Calculated properties

hybrid DFT (HSE06) gives Ba3AsN (Pnma) a calculated smallest valence-to-conduction band separation at the same k-point of 1.07 eV.